Calculated properties

Formula, Case, Functional, Remark, Result
otherwise H-terminated Si(001)-2×1, "band of the Ge-Si stretch of SiH3 bonded to Ge (mixed with the motion of the slab's own bonds; one mode per cell) at the reacting site after the step SiH3CH3(g) → SiH3* + CH3* (at the two atoms of one dimer (bare Si and bare Ge)), simulation cell of 2.4 nm²", r2SCAN+rVV10, the product may have lower forms, average interatomic distance in the bonds that stretch 2.371 Å; Cartesian interatomic force constant along the bond 8.5 eV/Å²
baddeleyite-type HfO2, "Ba–Ta defect pair (Ba_{Hf}–Ta_{Hf}), total magnetic moment 1 μB for q = +2 and 0 μB for q = +1", hybrid DFT (HSE06), the host itself traps this carrier about as well, (2+/+) thermodynamic transition level above the valence band edge 0.54 eV; (2+/+) thermodynamic transition level below the conduction band edge 5.18 eV
bare (110)-oriented tungsten surface, "surface W atom (bonded to 10 W, and to Cl of the adsorbate; level with the adsorbate-free surface's top heavy atom; one of 4 alike) beside the adsorbed product of the step WCl4* → WCl3* + Cl* (earlier: WCl5 dissociates at its bond to Cl), 0.88 nm⁻² coverage", RPBE ΔSCF on r2SCAN+rVV10 geometries, "its lab check passed, but had no case like this; the product may have lower forms", "W 4f7/2 BE (vs. E_F, one-point calibration to experiment) 31.22 eV; W 4f7/2 chemical shift referenced to the substrate's own W 4f7/2 line -0.17 eV"
"monoclinic Hf0.5Zr0.5O2 (P21/c) alloyed with Ca and W at 3.12% and 3.12% of the metal sites, respectively", "zero external stress, random alloy modelled by one Hf15Zr15CaWO64 SQS", DFT (PBEsol), not checked against measurements, average high-frequency dielectric constant ε_∞ 5.19